DFT results

Task: estimate the r2SCAN+D4 result for AtI (astatine iodide) (Cmc2$_{1}$, orthorhombic).
Answer: average volume per atom 50 Å³/atom

Q: What does r2SCAN+rVV10 give for Ga3Ir4As3Se6 (R-3)?
A: The net spin moment is 0.0 μ_B/atom.

Q: What does r2SCANh, of the electrons alone, at long wavelengths give for Ti2PoO6 (Pnma)?
A: The refraction index is 2.511 and the optical birefringence is 0.047.

Task: estimate the DFT-r2SCAN result for Ir$_{2}$ScLu (Fm$\bar{3}$m, cubic).
Answer: E$_{f}$ -1.0 eV per atom